First-principles data

Compound & Case & Method & Remark & Electron affinity [eV] \\
\hline
In3GaSe3S & sheet, -2.4% biaxial strain in its plane & DFT (PBE) & doubtful & 4.08 \\